DFT results

- BaB$_{2}$C$_{2}$ (I4/mcm): DFT-PBEsol (remark: without LO-TO splitting) highest zone-center phonon frequency 1228 cm-1
- Mg$_{2}$Sn$_{2}$P$_{3}$As (C2), +2.25% (001) biaxial strain, out-of-plane dimension fixed: HISS (remark: without LO-TO splitting) highest zone-center phonon frequency 347 cm-1
- ZrSn$_{2}$Se$_{6}$ (C2/m): r²SCAN+rVV10 (remark: without LO-TO splitting) highest zone-center phonon frequency 252 cm-1
- Cd3Hg3S4Te2 (P3m1): Stillinger-Weber (force field) (remark: without LO-TO splitting) highest zone-center phonon frequency 363 cm-1